Computed values

Compound  Symmetry  System  Functional  Result
SnGeTe3  P-31m  -  r2SCAN+rVV10  density of states at the Fermi energy 0.43 per eV per atom
NaTl2BiF6  P2_1/c  -  DFT (r2SCAN)  nearest-neighbour bond length d(Bi–F) 2.26 Å; nearest-neighbour bond length d(Na–F) 2.28 Å; nearest-neighbour bond length d(Tl–F) 2.81 Å
CaPd3Bi  Imma  -  DFT (r2SCAN)  ρλ along the worst axis 31.6 ×10⁻¹⁶ Ω m²
Mg3Rh3Ga2  Immm  -  DFT (r2SCAN)  ε″ (interband, 0.5 eV) 60; ε″ (interband, 0.75 eV) 45; ε″ (interband, 1 eV) 31; ε″ (interband, 1.25 eV) 27; ε″ (interband, 1.5 eV) 25; ε″ (interband, 2 eV) 18
La6ZnGe2  Immm  -  DFT (r2SCAN)  density of states at the Fermi energy 0.84 per eV per atom
BaInOsO6  P312  189Os Mössbauer spectrum  DFT (r2SCAN)  Os Mössbauer isomer shift with respect to the ¹⁸⁹Ir source -1.86 mm/s
Y2Zn12Ga5  R-3m  -  DFT (r2SCAN)  position of the reflectivity dip 560 nm; reflectivity at the bottom of the spectral dip 67 %
MgAg2Al2  C2/m  -  DFT (r2SCAN)  E_form -0.07 eV/atom
Y3IrAg2  Cmmm  -  DFT (r2SCAN)  abs. cross section per particle volume (small sphere in water, 400–700 nm) 26 μm²/μm³; abs. cross section per particle volume (small sphere in water, 700–1350 nm) 8.8 μm²/μm³
PdTiSe2  C2/m  -  r2SCAN+rVV10  b-axis electron effective mass 0.98 m_e; electron effective mass at 18° from the c axis 1.3 m_e; effective electron mass at 18° to the a* axis 2.9 m_e
CaNpO2Br  P21/m  -  r2SCAN shifted to the HSE06 gap  calculated absorption onset relative to the band gap 0.74 eV; absorption threshold for vertical transitions at α = 10 μm⁻¹ 2.51 eV; 589 nm absorption coefficient due to k-conserving transitions 0.30 per μm; ideal solar cell efficiency η (thickness L = 0.5 μm, direct absorption) 14.9 %
MgCoF6  P-31c  -  r2SCAN+U  net magnetic moment μ 0.00 μB/atom